rhombohedral PbSnS$_{2}$ [R-3m, rhombohedral], biaxially strained by +1% in the (0001) plane by PBEsol => energy relative to the unstrained cell 1.183 meV/atom, mean in-plane stress, positive in tension 0.813 GPa
hcp Ag [P63/mmc], +6.75% shear strain between [0001] and [11-20] by EAM (force field) => lowest optical phonon at the zone centre (negative if imaginary) 70.97 cm⁻¹
rhombohedral ordered MgSe$_{0.8}$Te$_{0.2}$ [R3m, rhombohedral] by PET-OMat-S (machine-learned potential) => volume 28.4 Å³/atom
AlB3N4 [P-43m], at 4 GPa by GLLB-SC => calculated smallest direct gap 5.890 eV